Calculated properties

zinc-blende AlAs [F-43m, No. 216], Ag_i by r²SCAN with HSE06 band edges (remark: a lower state may be missing; less sure for a partly filled d or f shell) -> transition level above valence band (+1/0) 1.91 eV, transition level below conduction band (+1/0) 0.18 eV
gas-phase oxidative addition Ru(cymene) + H2O → RuH(cymene)(OH), cymene: p-cymene by transition-state theory with Eckart tunneling on r²SCAN-D4//ωB97X-D3(BJ) (ωB97X-V for some structures) (remark: the same calculation in ωB97M-V missed its lab check on rates; needs a change of spin, so may be far slower; may be far slower at low pressure) -> log10 of the rate constant in cm³ molecule⁻¹ s⁻¹ (100 °C, triplet path, high-pressure limit) -12.8, log10 of the rate constant in cm³ molecule⁻¹ s⁻¹ (200 °C, triplet path, high-pressure limit) -12.9, log10 of the rate constant in cm³ molecule⁻¹ s⁻¹ (300 °C, triplet path, high-pressure limit) -13.0, log10 of the rate constant in cm³ molecule⁻¹ s⁻¹ (400 °C, triplet path, high-pressure limit) -13.0
HfNi2Sb [P63/mmc, No. 194], r2SCAN structure by HSE -> product ρλ of resistivity and mean free path (constant mean free path, along a) 11.7 ×10⁻¹⁶ Ω m², product ρλ of resistivity and mean free path (constant mean free path, along c) 48.1 ×10⁻¹⁶ Ω m², product ρλ of resistivity and mean free path (constant mean free path, from the conductivity's mean over directions) 15.7 ×10⁻¹⁶ Ω m²
He–Ge pair (neutral atoms, isolated), lowest electronic state found, relative to the separate atoms by scalar-relativistic ωB97M-V (remark: not checked against measurements) -> interaction energy (0.7 Å apart) 54.58 eV, interaction energy (0.8 Å apart) 33.21 eV, interaction energy (0.9 Å apart) 20.43 eV, interaction energy (1 Å apart) 12.77 eV, interaction energy (1.1 Å apart) 8.123 eV, interaction energy (1.2 Å apart) 5.270 eV
SiH3SiH2/Mo(111) by optB88-vdW//rev-vdW-DF2 (remark: the same calculation in rev-vdW-DF2 missed its lab check; some starts fell apart, so it may be short-lived) -> formation energy (against SiH4(g) and H2(g)) -2.65 eV
clean C54-TiSi2(001), C atom (bonded to O and W, and to 2 Si and Ti of the surface; one of 2 alike) of intact adsorbed W(CO)6, coverage 0.64 per nm² by r²SCAN+rVV10 (remark: the thin slab distorts; the surface is metastable, as it has a lower form; at best metastable, as a reacted form is lower) -> bond length C-O 1.40 Å, bond length C-W 2.32 Å, shortest bond length C-Si (to the surface) 1.90 Å, longest bond length C-Si (to the surface) 1.98 Å, bond length C-Ti (to the surface) 2.18 Å, height above the adsorbate-free surface's top heavy atom 1.2 Å
non-crystalline Al2O3 with 7.2 surface OH groups per square nanometer, reaction Si(nBu)(OH)3 → C4H11O3Si* + H* (by O-H scission; Si(nBu)(OH)3 = butyltrihydroxysilane), 1.11 nm² cell by r²SCAN+rVV10 (remark: crowded by its periodic images; one patch of a glass that a learned potential made; the slab has a lower form) -> Bader charge of the reacting Al atom at the transition state 2.60 e, Bader charge of the reacting H atom at the transition state 0.64 e
Rh4 cluster on defective freestanding 1L-MoS2, with 1 of every 16 top-face S atoms missing, lowest form found, unreacted with the surface by rev-vdW-DF2 (remark: the same calculation in r2SCAN+rVV10 missed its lab check; each separated part has a vacancy of its own; rests on an intact structure that is metastable against reacting with the surface) -> binding energy per atom against isolated adatoms (positive if bound) -0.49 eV, energy to detach one atom as an isolated adatom -0.90 eV, energy to split into adsorbed clusters of 2 and 2 atoms 0.00 eV
AlN (wurtzite), (0001) film at -3% biaxial strain by r²SCAN+rVV10 -> mean Born effective charge of Al (perpendicular to c) 2.52 e, mean Born effective charge of Al (along c) 2.66 e, mean Born effective charge of N (perpendicular to c) -2.52 e, mean Born effective charge of N (along c) -2.66 e
amorphous HfO2 on amorphous InGaZnO4, In atom (bonded to 5 O at 2.06 to 2.24 Å; 2.6 Å from the defect's centre; 4.1 Å into the amorphous InGaZnO4 from the interface) at an O vacancy (charge +2; 6.5 Å into the amorphous InGaZnO4 from the interface) in a stack by HSE (remark: one small model of the interface) -> intrinsic-atomic-orbital (IAO) charge of In (ground state) 1.24 e
β-Si3N4(0001) surface with 6.0 NH2 and 6.0 NH groups per nm², N atom (in C7H13HfN2; bonded to 2 H and Hf; donating an H bond to N) of the adsorbed product of the step N-Hf(C5H5)(NMe2)2* + NH3 → N-Hf(C5H5)(NH2)(NMe2)* + HNMe2 (earlier: HfCp(NMe2)3 binds at N-H and loses NMe2 as HNMe2), coverage 0.67 per nm² by r²SCAN ΔSCF on r²SCAN+rVV10 geometries (remark: its lab check passed, but had no case like this; the product may have lower forms) -> core-level N 1s binding energy (from the vacuum level of the adsorbate-free surface, calibrated to one measured line) 401.38 eV, core-level N 1s binding-energy shift (relative to the substrate's own line) 0.96 eV, initial-state part of the N 1s shift (relative to the substrate's own line) 0.46 eV, final-state (screening) part of the N 1s shift (relative to the substrate's own line) 0.50 eV
corundum-type Ga2O3, H_i, charge +1 by r²SCAN -> distance from H to Ga (the 2nd nearest Ga) 2.20 Å, stretching force constant between H and Ga (the 2nd nearest Ga) 3.2 eV/Å², distance from H to O (the 3rd nearest O) 2.28 Å, stretching force constant between H and O (the 3rd nearest O) -0.4 eV/Å², distance from H to Ga (the 3rd nearest Ga) 2.37 Å, stretching force constant between H and Ga (the 3rd nearest Ga) 2.0 eV/Å²
YMgCu4 [F-43m], r2SCAN structure by HSE06 + Boltzmann transport with a constant mean free path (remark: the same calculation in r2SCAN missed its lab check) -> ordinary weak-field Hall coefficient at 295 K (negative if electron-like) -1.24 ×10⁻¹⁰ m³/C
Cl on O's site in amorphous InGaZnO4 (cooled at 3 K/ps), charge -1, as a chloride ion, with two electrons trapped near it, with Cl bonded to In at 2.51 Å, Zn at 2.52 Å by r²SCAN (remark: a learned potential made the glass; in a larger cell the conduction band may take its electrons) -> highest harmonic wavenumber of the defect's atoms, with the host held 282 cm-1, Bader charge of that Cl -0.67 e
tetragonal PbTiO3(001) film (space group P4mm) between two short-circuited SrO-terminated SrRuO3(001) electrodes, 17 cation planes thick, ending in TiO2, cubic perovskite SrRuO3 strained to fit the film, abrupt single-domain model, with Zr in place of all the outermost cations at its top interface, polarized away from the top interface by r²SCAN+rVV10 (remark: the same calculation in HSE06 missed its lab check; sensitive to spin; carriers spilled into the film in r2SCAN+rVV10, so barriers and fields reflect a pinned band edge, not the interface) -> electron barrier (interface that the polarization points away from) 0.99 eV, electron barrier (interface that the polarization points toward) -0.36 eV, hole barrier (interface that the polarization points away from) 0.99 eV, hole barrier (interface that the polarization points toward) 2.34 eV
low quartz (O2Si), Sb_Si, charge -1 by r²SCAN (remark: such values missed their lab check) -> initial-state O 1s binding-energy shift from the perfect crystal (mean over 2 atoms 3.6 Å from the defect's centre, the higher in value of 2 sorts there) -0.55 eV, initial-state O 1s binding-energy shift from the perfect crystal (one atom 3.9 Å from the defect's centre) -0.83 eV
amorphous In-Ga-Zn-O (In:Ga:Zn = 1:3:2), Zn atom (neighbours O at 1.90, 1.96, 2.02, 2.10 and 2.13 Å; nearest metal Ga at 2.73 Å; 3.67 Å from the defect) at interstitial H (charge 0; as H on metal; nearest metals Zn at 1.6 Å, In at 2.2 Å, Ga at 2.5 Å, Ga at 3.1 Å and Ga at 3.2 Å) by LAK on r²SCAN geometries (remark: a learned potential made the glass; the structure isn't a minimum in HSE06; this form is never the stable one in HSE06) -> net s spin on the atom (in its PAW sphere) -0.007 electrons, net p spin on the atom (in its PAW sphere) 0.000 electrons, net d spin on the atom (in its PAW sphere) 0.075 electrons
amorphous In-Ga-Zn-O (In:Ga:Zn = 1:1:2), O atom (bonded to 1 In, 1 Ga and 2 Zn; 3.11 Å from the defect) at interstitial H (charge -1; as H on metal; nearest metals Ga at 1.6 Å, Ga at 2.4 Å, In at 2.4 Å, Zn at 2.5 Å and Zn at 3.2 Å) by r²SCAN (remark: not checked against measurements; a learned potential made the glass; usually not the lowest form at this charge; without the cell's charged background, about 0.2 eV higher per unit of positive charge; with the core hole its sign may differ) -> initial-state O 1s binding-energy shift (relative to its element's mean in the defect-free film) 0.25 eV, initial-state O 1s binding-energy shift (relative to the same atom without the defect) 0.17 eV
Rh2Si [Pnma, No. 62], (101) face, outer planes as cut: Rh/Si/Si/Rh at depths of 0.0/0.2/1.3/1.5 Å, axes: 5.5 × 3.9 × 7.4 Å by RPBE//rev-vdW-DF2 (remark: not checked against measurements) -> surface energy (at mid-range chemical potentials) 2.00 J/m²
gas-phase oxygen transfer Rh(acac)(CO) + N2O → RhO(acac)(CO) + N2, acac: acetylacetonate by ωB97X-D3(BJ) (remark: spin-contaminated) -> activation entropy at 298 K and 1 bar (from separated reactants, singlet path) -144.0 J/(mol K), zero-point contribution to the activation enthalpy (from separated reactants, singlet path) -6.9 kJ/mol
surface-fluorinated (-111)-oriented monoclinic HfO2 (fluorine areal density 18.3 nm⁻²), C atom (bonded to 3 H and Si; one of 2 alike) of intact adsorbed SiMe2(NMe2)2, coverage 0.76 per nm² by r²SCAN on r²SCAN+rVV10 geometries (remark: the surface is metastable, as it has a lower form; a bond of the surface opens) -> Bader charge of C (ground state) -0.79 e, Bader charge of C (with the core hole, counting its charge) -1.39 e, adsorbate's gain of Bader electrons with the core hole (which overstates the charge transfer) 0.08, range of the initial-state C 1s shifts over the like atoms (highest less lowest) 0.25 eV
CH3C(CH)CHC(CH3)CH2O* → CH3C(C)CHC(CH3)CH2O* + H* on Ru(0001) by r²SCAN+rVV10//rev-vdW-DF2 (remark: not checked against measurements) -> reaction energy (each species adsorbed separately) -0.44 eV
CGe3Lu5 [P63/mcm, No. 193], r2SCAN structure by GGA-PBEsol -> ballistic conductance per area (across the (0001) plane) 0.432 ×10¹⁵ S/m², ballistic conductance per area (across the (10-10) plane) 0.199 ×10¹⁵ S/m², ballistic conductance per area (across the (11-20) plane) 0.198 ×10¹⁵ S/m², ballistic conductance per area (across the (10-11) plane) 0.361 ×10¹⁵ S/m²
H_O in the W(110)/m-HfO2(010)/W(110) stack, 1.5 Å from the electrode's outer plane at interface 1, at a site bonded to 1 Hf + 2 W, 9.4×10¹³ per cm² by HSE (remark: one site in one model; includes another atom's leaving its site; not checked against measurements) -> formation energy at the electrode's Fermi level (against H2 molecules and O2 molecules) 3.36 eV
Al7InN8 [Cm, No. 8], Ge_Al, an ordered alloy, on the 4b site with 4 N neighbours at a mean 1.89 Å by HSE -> distance from the Ge atom to its nearest neighbour, N (charge +1) 1.84 Å, displacement of the Ge atom from the lattice site (charge +1) 0.00 Å
excess Li atom in borophosphosilicate glass with B/Si = 3/14 and P/Si = 2/14, charge +1, mean over cells by PBEsol on r²SCAN geometries (remark: not checked against measurements; the glass is a bond-switching model) -> barrier to migrate 10 Å from its lowest site 1.40 eV
rutile-type TiO2 with 4 substitutional Al on the Ti sublattice and 2 vacancies on the O sublattice per 16-formula-unit cell, lowest arrangement found, stress-free, space group C2/m by GGA-PBEsol (remark: not checked against measurements) -> calculated band gap 2.31 eV
solid Mn(SiCl3)(CO)5, molecular crystal, space group P21/c, 8 formula units per primitive cell by r²SCAN-D4//rev-vdW-DF2 (remark: the same calculation in rev-vdW-DF2 missed its lab check on differences between like compounds; melting and decomposition are ignored; this method overstates metal-organics' vapor pressures, on average over tenfold; a very soft mode may overstate the entropy and pressure) -> log10 of the vapor pressure in Pa (-25 °C) -1.0, log10 of the vapor pressure in Pa (25 °C) 1.9, log10 of the vapor pressure in Pa (75 °C) 3.9, sublimation temperature at a vapor pressure of 1 Torr 303 K
gaseous Sn(vinyl)4, name: tetravinyltin by ωB97M-V//ωB97X-D3(BJ) (remark: not checked against measurements; the ion is at best metastable) -> adiabatic electron affinity -0.39 eV, anion vertical detachment energy 0.85 eV
CsCl-type IrAl(110) with one adsorbed Ti atom per cell, 101 Å² surface cell by r²SCAN + Boltzmann transport (remark: this method missed its lab check on pure metals; a wider cell would probably scatter more) -> diffuseness 1 - p of electron scattering (share of drift momentum lost, 0 if specular) 0.328, added resistivity times thickness per surface of a thick film (averaged over current directions) 14.24 μΩ cm nm, added resistivity times thickness per surface of a thick film (current along [001]) 8.37 μΩ cm nm, added resistivity times thickness per surface of a thick film (current along [1-10]) 19.93 μΩ cm nm, diffuse-scattering cross-section per defect 8.1 Å², rise in resistivity times thickness over the clean surface's, scaled to one defect per nm² 3.51 μΩ cm nm
Zn solute at the Cu Σ5(210)[001] STGB (fcc), substituting for Cu, 7.0 solute atoms per nm² by LAK + Landauer transport (remark: the same calculation in r2SCAN missed its lab check on pure metals' clean boundaries; may not be converged) -> specific resistance added to the clean boundary's 0.001 fΩ m², specific resistance 0.146 fΩ m², mean electron reflection probability 14.4 %, Landauer conductance per area 0.9879 ×10¹⁵ S/m²
gaseous Zr(C13H19)(C7H7) (C13H19 has SMILES C=C(C)[CH-]C1=CCC2CC1C2(C)C, C7H7 has SMILES C1=CC=C[CH-]C=C1), from the crystal with space group P212121, 4 formula units per primitive cell by r²SCAN on an unrelaxed geometry taken from a crystal -> energy of the S = 1 state relative to the S = 0 state 186 kJ/mol